Simulation summary

r2SCAN meta-GGA predicts that the Nb_i^0 defect in Na2TaNbO6 in C2 (30-atom cell) has a maximum host-atom displacement of 2.692 Å. DFT (PBEsol) predicts that the H_i^0 defect in dipotassium hexachlorotungstate in Fm-3m (36-atom cell) has a maximum host-atom displacement of 0.010 Å. PBE+D3(BJ) predicts that the In_i^0 defect in InGa3Te2Se2 in P3m1 (32-atom cell) has a maximum host-atom displacement of 0.282 Å. PBE+D3(BJ) predicts that the Cu_i^0 defect in HfSSe in P3m1 (36-atom cell) has a maximum host-atom displacement of 0.035 Å. r²SCAN+D3(BJ) gives a neutral Se interstitial in AlSe in C2/m (36-atom cell) a maximum host-atom displacement of 1.145 Å. r2SCAN meta-GGA predicts that the H_i^0 defect in Na2H in P-3m1 (27-atom cell) has a maximum host-atom displacement of 0.083 Å. PBE+D3(BJ) predicts that the Ga_i^0 defect in In3GaSe4 in P3m1 (32-atom cell) has a maximum host-atom displacement of 0.206 Å. r2SCAN meta-GGA predicts that the O_i^0 defect in ilmenite-type zinc metatitanate in R-3 (40-atom cell) has a maximum host-atom displacement of 0.618 Å. DFT (PBEsol) gives a neutral H interstitial in Ge9Si in R3m (40-atom cell) a maximum host-atom displacement of 0.470 Å. DFT (PBE) gives the H_i^0 defect in W2MoSi6 in C222 (36-atom cell) a maximum host-atom displacement of 0.155 Å. DFT (PBEsol) predicts that a neutral N interstitial in Hf2S in P63/mmc (24-atom cell) has a maximum host-atom displacement of 0.098 Å. DFT (PBE) predicts that the As_i^0 defect in cubic boron monoarsenide (54-atom cell) has a maximum host-atom displacement of 0.841 Å. DFT (PBE) gives the Li_i^0 defect in MgZnO2 in Cm (36-atom cell) a maximum host-atom displacement of 0.166 Å. r2SCAN meta-GGA gives the He_i^0 defect in α-PbO2-type titanium(IV) oxide (24-atom cell) a maximum host-atom displacement of 0.088 Å. DFT (PBEsol) predicts that a neutral O interstitial in InGaO3 in R-3 (40-atom cell) has a maximum host-atom displacement of 0.627 Å. DFT (PBEsol) predicts that the O_i^0 defect in HfTiSi4 in F222 (36-atom cell) has a maximum host-atom displacement of 0.621 Å. DFT (PBE) gives the H_i^0 defect in InGaN2 in P3m1 (36-atom cell) a maximum host-atom displacement of 0.524 Å. rev-vdW-DF2 gives a neutral Mo interstitial in MoSeTe in P63mc (24-atom cell) a maximum host-atom displacement of 1.159 Å. r2SCAN meta-GGA gives a neutral Al interstitial in In5AlAs6 in P3m1 (36-atom cell) a maximum host-atom displacement of 0.682 Å. DFT (PBE) predicts that the O_i^0 defect in OsPtO4 in Cmmm (24-atom cell) has a maximum host-atom displacement of 0.588 Å. DFT (PBEsol) gives the Li_i^0 defect in BiInH6 in P4/mmm (32-atom cell) a maximum host-atom displacement of 0.815 Å. DFT (PBE) predicts that the Pb_i^0 defect in matlockite (PbFCl) in P4/nmm (24-atom cell) has a maximum host-atom displacement of 0.644 Å. DFT (PBEsol) gives a neutral Pd interstitial in PtPdSi2 in P21/m (under -3% of biaxial strain in the (010) plane (on the ordered crystal's own axes), 32-atom cell) a maximum host-atom displacement of 0.448 Å. DFT (PBEsol) predicts that the O_i^0 defect in SnSi3C2Ge2 in R3m (32-atom cell) has a maximum host-atom displacement of 0.435 Å. DFT (PBEsol) gives the H_i^0 defect in AlGaN2 in Cm (under -1% of biaxial strain in the (11-20) plane, 32-atom cell) a maximum host-atom displacement of 0.522 Å. DFT (PBE) predicts that the O_i^0 defect in cubic rubidium hexaiodoplatinate(IV) (36-atom cell) has a maximum host-atom displacement of 0.096 Å. DFT (PBE) predicts that a neutral O vacancy (site 2 of 4) in CdInAlO4 in R3m (28-atom cell) has a maximum host-atom displacement of 0.261 Å. DFT (PBE) predicts that the v_O^0 defect (next to 1 Be) in BeZnO2 in P3m1 (36-atom cell) has a maximum host-atom displacement of 0.314 Å. DFT (PBEsol) gives a neutral Si vacancy (next to 2 C) in CSi3 in P-4m2 (32-atom cell) a maximum host-atom displacement of 0.521 Å. DFT (PBEsol) predicts that the Cu_i^0 defect in WSiC2 in P63mc (32-atom cell) has a maximum host-atom displacement of 0.759 Å. DFT (PBEsol) predicts that the F_i^0 defect in SnSi3Ge4 in P3m1 (32-atom cell) has a maximum host-atom displacement of 0.048 Å. DFT (PBEsol) predicts that the B_i^0 defect in cubic zirconium(III) nitride (32-atom cell) has a maximum host-atom displacement of 1.484 Å.